DFT results

According to PBEsol on HSE06 geometries, La on Zr's site next to Nb on Zr's site in monoclinic ZrO2 (P21/c) (charge -1, spin 1/2, about C1 symmetry, nucleus: O with 3 Zr at 2.08 to 2.35 Å, 1 Nb at 2.25 Å and 1 O at 2.39 Å, 2.25 Å from the atom with the most spin) (remark: the sign means little, as η is near 1) has a quadrupole coupling eQVzz/h of ¹⁷O of -1.36 MHz.

At the r²SCAN on HSE06 geometries level, the hydrogen interstitial adjacent to a fluorine dopant on an oxygen site in o-hafnium(IV) oxide (Pca2$_1$) (charge -1, spin 1/2, on the O site with 3 Hf at a mean 2.10 Å, about C1 symmetry, nucleus: O with 4 Hf at 2.10 to 2.24 Å, 3.93 Å from the atom with the most spin) (remark: this charge is never the stable one; the electron may be partly the host's own) shows a quadrupole coupling eQVzz/h of ¹⁷O of -1.49 MHz and a net spin on the atom (in its Voronoi cell) of 0.059 electrons.

At the r²SCAN on HSE06 geometries level, a strontium dopant on a hafnium site adjacent to a nitrogen dopant on an oxygen site in ordered Hf$_{0.5}$Zr$_{0.5}$O$_2$ (Pc) (polar orthorhombic phase, Hf and Zr in alternate (001) planes, charge +2, spin 1/2, on the O site with 2 Hf and 1 Zr at a mean 2.11 Å, about C1 symmetry, nucleus: O with 1 N at 1.32 Å, 1 Hf at 2.17 Å, 1 Zr at 2.44 Å and 1 Sr at 2.49 Å, 1.32 Å from the atom with the most spin) shows a quadrupole coupling eQVzz/h of ¹⁷O of -11.9 MHz and a net spin on the atom (in its Voronoi cell) of 0.176 electrons.

According to r²SCAN on HSE06 geometries, a zirconium dopant on an aluminum site adjacent to a chlorine dopant on an oxygen site in α-aluminum(III) oxide (R-3c) (charge 0, spin 1, about C1 symmetry, nucleus: O with 3 Al at 1.82 to 1.95 Å and 1 Zr at 2.31 Å, 2.31 Å from the atom with the most spin) (remark: the ground state is unsure; the sign means little, as η is near 1) has a quadrupole coupling eQVzz/h of ¹⁷O of 2.64 MHz.